Simulation summary

[r2SCAN+D3(BJ)] CdMgSSe (space group Pmn21) (remark: doubtful: it includes the strain energy of another functional's geometry): heat of formation = -1.17 eV/atom
[r2SCAN meta-GGA] Ta₄Zr₂C₃ (space group #157): heat of formation = -0.68 eV/atom
[DFT-LDA] Sr2PdAgP2 (space group P-6m2) (remark: doubtful: it includes the strain energy of another functional's geometry): heat of formation = -0.92 eV/atom
[r2SCAN meta-GGA] CaAgZnAl2 (space group Imm2): heat of formation = -0.25 eV/atom
[SCAN] In2SeI4 (space group I4/mmm) (remark: doubtful: it includes the strain energy of another functional's geometry): heat of formation = -0.40 eV/atom
[DFT (PBEsol)] Pt₅Zn₃ (space group #166): heat of formation = -0.39 eV/atom
[HSE06 hybrid DFT] TiW2Pt2Al3 (space group P4mm): heat of formation = -0.49 eV/atom
[HSE06 hybrid DFT] LiLuZn (space group P-62m): heat of formation = -0.16 eV/atom
[DFT (PBEsol)] Ga₂SbTe₃Se (space group #8): heat of formation = -0.18 eV/atom
[PBEsol+SOC] CsLi₂N (space group #1): heat of formation = -0.15 eV/atom
[DFT (PBEsol)] Sc₈S₅O₇ (space group #5): heat of formation = -2.79 eV/atom
[r2SCAN meta-GGA] Fe6Co3Ni (space group Amm2): heat of formation = -0.08 eV/atom
[HSE06 hybrid DFT] CaMgAgAuGa (space group #20): heat of formation = -0.41 eV/atom
[MACE-MPA-0 (machine-learned potential)] YbNi₄Zn (space group #216): heat of formation = -0.32 eV/atom
[PET-OMat-S+D3(BJ) (machine-learned potential)] ZnAg₂SiTe₄ (space group #121): heat of formation = -0.08 eV/atom
[MACE-MPA-0 (machine-learned potential)] Pb₆STe₅ (space group #164): heat of formation = -0.44 eV/atom
[SCAN] La₄SbAs₃ (space group #221) (remark: doubtful: it includes the strain energy of another functional's geometry): heat of formation = -1.64 eV/atom
[vdW-DF3-opt2] CdHgSe2 (space group I-42d): heat of formation = -0.34 eV/atom
[r2SCAN meta-GGA] Be₂Si₂Bi₃Sb (space group #5): heat of formation = 0.23 eV/atom
[PET-OMAD-S (machine-learned potential)] Nb2AuC (space group R3m): heat of formation = -0.49 eV/atom
[HSE06 hybrid DFT] BaSrF₄ (space group #123) (remark: doubtful: it includes the strain energy of another functional's geometry): heat of formation = -4.06 eV/atom
[DFT (PBEsol)] BeCdGe2As4 (space group I-4): heat of formation = -0.07 eV/atom
[SCAN] Pt₂CuAl (space group #225): heat of formation = -0.81 eV/atom
[WC] Y2RhGa3 (space group Cm) (remark: doubtful: it includes the strain energy of another functional's geometry): heat of formation = -0.80 eV/atom